Compound; Case; Method; Remark; net areal density of Ni atoms added per cycle at 100 °C [atoms/nm²]
thermal ALD of Ni on Ni(111) from NiCp(NO), then chd; doses: 10 Pa for 2 s then 100 Pa for 10 s, with 5 s purges, chd: 1,3-cyclohexadiene; a mean-field microkinetic model on RPBE//rev-vdW-DF2 (worse than guessing on published processes); "this model missed its lab check; the model has no sink for the precursor's carbon, so any that stays limits growth; no growth of Ni; that may be false, as this functional puts deposition too far uphill"; 0.0055